Calculated properties

- TiMoGeSi3 [C2], -2.25% biaxial strain in the (001) plane: DFT-PBEsol density of states within about 0.2 eV of the Fermi energy 0.400 states/eV per atom, strain energy E$_{s}$ 15.41 meV/atom, ⟨σ$_{∥}$⟩ (tension positive) -8.071 GPa
- RuNiGeSi [P4mm, no. 99], on the lattice of RuPtGeSi: DFT-PBE density of states within about 0.2 eV of the Fermi energy 0.405 states/eV per atom, mean carrier speed at the Fermi energy 3.343 10⁵ m/s
- HfWC$_{2}$ [R$\bar{3}$m, no. 166], +2.4% biaxial strain in the (11-20) plane, other dimensions held: DFT-PBE density of states within about 0.2 eV of the Fermi energy 0.295 states/eV per atom, mean carrier speed at the Fermi energy 5.785 10⁵ m/s, strain energy E$_{s}$ 28.23 meV/atom, ⟨σ$_{∥}$⟩ (tension positive) 15.83 GPa
- MnAl [Pm-3m], +1.5% shear strain between [110] and [001]: DFT-PBEsol density of states within about 0.2 eV of the Fermi energy 0.995 states/eV per atom, mean carrier speed at the Fermi energy 2.636 10⁵ m/s, spin polarisation in the vicinity of the Fermi level -82.09 %, maximum site-projected spin moment 1.811 μB, strain energy E$_{s}$ 0.952 meV/atom, tangential stress 1.639 GPa; vs experimental value: unstrained MnAl (τ, P4/mmm): ordered moment 1.94 μB (for Mn)
- TaAl3 [I4/mmm], on the lattice of VAl3: DFT (LDA) density of states within about 0.2 eV of the Fermi energy 0.138 states/eV per atom
- CoNiSi$_{2}$ [Pmn2$_{1}$, no. 31], -1% biaxial strain in the (100) plane: DFT-PBEsol density of states within about 0.2 eV of the Fermi energy 0.346 states/eV per atom
- Sr$_{2}$LaTaAs$_{4}$ [C2/m, no. 12]: optB86b-vdW density of states within about 0.2 eV of the Fermi energy 0.208 states/eV per atom
- Ti$_{3}$VC$_{2}$N$_{2}$ [R3m, no. 160]: DFT-r2SCAN density of states within about 0.2 eV of the Fermi energy 0.405 states/eV per atom
- CuCo [P3m1, no. 156]: DFT-r2SCAN density of states within about 0.2 eV of the Fermi energy 0.458 states/eV per atom, mean carrier speed at the Fermi energy 5.691 10⁵ m/s, spin polarisation in the vicinity of the Fermi level -38.70 %, maximum site-projected spin moment 1.861 μB
- Li$_{2}$Sn$_{2}$C$_{3}$ [R3m, no. 160]: DFT-PBEsol density of states within about 0.2 eV of the Fermi energy 0.326 states/eV per atom
- GaAlNSb [P3m1]: DFT-PBE density of states within about 0.2 eV of the Fermi energy 0.230 states/eV per atom, mean carrier speed at the Fermi energy 8.927 10⁵ m/s
- PdHg [P4/mmm, no. 123], on the lattice of PdZn: DFT-r2SCAN density of states within about 0.2 eV of the Fermi energy 0.303 states/eV per atom, mean carrier speed at the Fermi energy 9.229 10⁵ m/s
- Fe$_{3}$Ni$_{5}$ [Pmm2, no. 25], +1% biaxial strain in the (001) plane: DFT-PBE density of states within about 0.2 eV of the Fermi energy 1.023 states/eV per atom, spin polarisation in the vicinity of the Fermi level -66.04 %, maximum site-projected spin moment 2.689 μB, strain energy E$_{s}$ 2.281 meV/atom, ⟨σ$_{∥}$⟩ (tension positive) 3.294 GPa
- SnSi$_{2}$CGe$_{2}$ [Imm2, no. 44]: WC density of states within about 0.2 eV of the Fermi energy 0.224 states/eV per atom
- IrCu$_{2}$ [I4/mmm, no. 139], -0.5% biaxial strain in the (110) plane: DFT (LDA) density of states within about 0.2 eV of the Fermi energy 0.871 states/eV per atom, mean carrier speed at the Fermi energy 3.879 10⁵ m/s, strain energy E$_{s}$ 0.547 meV/atom, ⟨σ$_{∥}$⟩ (tension positive) -1.520 GPa
- Ba$_{2}$ZnOsO$_{6}$ [Fm$\bar{3}$m, no. 225]: rev-vdW-DF2 density of states within about 0.2 eV of the Fermi energy 0.493 states/eV per atom, spin polarisation in the vicinity of the Fermi level 84.26 %, maximum site-projected spin moment 1.238 μB
- IrPd$_{2}$NiGe$_{2}$ [P$\bar{4}$m2, no. 115]: DFT-PBEsol density of states within about 0.2 eV of the Fermi energy 0.377 states/eV per atom
- Al (aluminum) [Fm$\bar{3}$m, no. 225]: PBE+D3(BJ) density of states within about 0.2 eV of the Fermi energy 0.388 states/eV per atom
- Ta (tantalum metal) [Im$\bar{3}$m, no. 229]: SCAN density of states within about 0.2 eV of the Fermi energy 1.281 states/eV per atom, mean carrier speed at the Fermi energy 6.338 10⁵ m/s
- ordered Sn$_{1.5}$Ge$_{0.5}$C [P3m1, no. 156]: DFT-r2SCAN density of states within about 0.2 eV of the Fermi energy 0.140 states/eV per atom
- TiVS3Se [P3m1]: r2SCAN+rVV10 density of states within about 0.2 eV of the Fermi energy 0.162 states/eV per atom, spin polarisation in the vicinity of the Fermi level -24.06 %, maximum site-projected spin moment 1.042 μB
- HgTe (mercuric telluride) [P6$_{4}$22, no. 181]: DFT-r2SCAN (remark: doubtful) density of states within about 0.2 eV of the Fermi energy 0.032 states/eV per atom
- WCs2Br3I3 [R3m, #160]: DFT-PBEsol density of states within about 0.2 eV of the Fermi energy 1.143 states/eV per atom
- MoReTe$_{4}$ [P$\bar{6}$m2, no. 187]: DFT-PBE density of states within about 0.2 eV of the Fermi energy 0.577 states/eV per atom, maximum site-projected spin moment 0.000 μB
- ScV$_{2}$N$_{2}$Br [P$\bar{6}$m2, no. 187]: SCAN density of states within about 0.2 eV of the Fermi energy 0.700 states/eV per atom
- Hf$_{2}$TiMoC$_{4}$ [C2/m, no. 12], -1.5% uniaxial strain along [010]: DFT-r2SCAN density of states within about 0.2 eV of the Fermi energy 0.333 states/eV per atom, strain energy E$_{s}$ 3.985 meV/atom, applied uniaxial stress (σ > 0 for tension) -7.486 GPa
- ScPt$_{3}$ [Pm$\bar{3}$m, no. 221], on the lattice of GdPt3: DFT-PBE density of states within about 0.2 eV of the Fermi energy 0.767 states/eV per atom, mean carrier speed at the Fermi energy 3.574 10⁵ m/s
- LiSb2 [P21/m], on the lattice of MgSb2: DFT-PBEsol (remark: doubtful) density of states within about 0.2 eV of the Fermi energy 0.359 states/eV per atom
- Fe$_{3}$CoMnNi [P4mm, no. 99], +1.2% shear strain between [001] and [110]: optB88-vdW (remark: doubtful) density of states within about 0.2 eV of the Fermi energy 1.229 states/eV per atom, spin polarisation in the vicinity of the Fermi level 14.67 %, maximum site-projected spin moment 2.119 μB
- PtNi$_{3}$Si$_{4}$ [Amm2, no. 38]: DFT-PBEsol density of states within about 0.2 eV of the Fermi energy 0.268 states/eV per atom
- TaV$_{2}$WSi$_{4}$ [Pmmm, no. 47], at 4 GPa: DFT-PBEsol density of states within about 0.2 eV of the Fermi energy 0.626 states/eV per atom
- HfCrCN [P3m1, no. 156]: revPBE density of states within about 0.2 eV of the Fermi energy 0.412 states/eV per atom, mean carrier speed at the Fermi energy 3.070 10⁵ m/s